Si(110), with one H on each top Si atom, etch step (*Si)(*SiH)2SiI + I(g) → (*SiH)2SiI2 + *Si• (I• breaking the Si-Si back bond), 1.25 nm² cell; r2SCAN+rVV10 (remark: not checked against measurements; without the halogen atom's spin-orbit coupling); adsorption energy before reaction (negative if bound): -0.54 eV; reaction energy (from the separated reactants to the product): -0.38 eV
otherwise H-saturated Ge(001)(2×1), reaction Si(SiH3)4(g) → Si(SiH3)3* + SiH3* (dissociative adsorption) at the two atoms of one dimer (bare Ge and bare Ge), in-plane supercell area 2.56 nm²; HSE06-D3(BJ)//r2SCAN+rVV10 with a ωB97M-V cluster correction (remark: not checked against measurements); adsorption energy before reaction (negative if bound): -0.80 eV; reaction energy (from the separated reactants to the product): -2.60 eV